r2SCAN+rVV10 gives CsKAl6O4N4(110) surface (#122) a surface energy of 1.88 J/m2.

r²SCAN predicts that a neutral missing zinc atom (V(Zn)) in zinc germanium diphosphide (ZnGeP2) (#115) (remark: unsure) has a change of the net moment by a vacancy of 0.00 μB.

r²SCAN gives the (001) face of dizirconium trioxide (Zr2O3) (#137) a surface energy of 1.45 J/m2.

r²SCAN predicts that tetragonal BaO2 (I4/mmm) has a hole self-trapping energy of 0.94 eV, a depth of the self-trapped hole's level of 2.14 eV and a depth of the level of a hole self-trapped on O of 2.14 eV.

RPBE predicts that La6PtI10(001) surface (#2) (remark: relaxed again to a volume 19% larger than its try's) has an adsorption energy of H2O by RPBE of -0.46 eV.

HSE gives KCa2Mo2O8(OH)·H2O (#8) a volume of 14.4 Å³/atom.

r2SCAN+rVV10 predicts that In2Sn7Te10 (P4/mmm) has a volume of 31.8 Å³/atom.

r²SCAN gives NiGe2 (Fm-3m) a shear modulus of 38 GPa and a Young's modulus of 103 GPa.

r²SCAN predicts that the (100) surface of Ti3WC4 (Cmmm) has a surface energy of 1.67 J/m2.

r²SCAN gives Ti2PdPb (#129) a volume of 20.2 Å³/atom.

r2SCAN+rVV10 gives InSnS2Cl (Pnma) a volume of 24.2 Å³/atom.

r2SCAN+rVV10 predicts that NbVO5(010) surface (#62) has an ionization energy of 8.29 eV.